Simulation summary

* BaRuZn2In (P4/mmm): r2SCAN meta-GGA ε_2 at 0.5 eV excluding the intraband (Drude) term 8.9, ε_2 at 0.75 eV excluding the intraband (Drude) term 9.6, ε_2 at 1 eV excluding the intraband (Drude) term 5.0, ε_2 at 1.25 eV excluding the intraband (Drude) term 4.7, ε_2 at 1.5 eV excluding the intraband (Drude) term 6.1, ε_2 at 2 eV excluding the intraband (Drude) term 11
* CaPb (P4/mmm): r2SCAN meta-GGA ε_2 at 3 eV excluding the intraband (Drude) term 9.2, ε_2 at 5 eV excluding the intraband (Drude) term 5.9